Simulation summary

Co3 Ir1 Nb1 Ta1 in R3m | HSE12 (remark: doubtful: it relaxed to a cell whose proportions differ from the given one's by over 8%) | net spin moment: 0.80 μ_B/atom
Re1 S4 Sn1 in C2/m, at 4 GPa | rVV10 | net spin moment: 0.00 μ_B/atom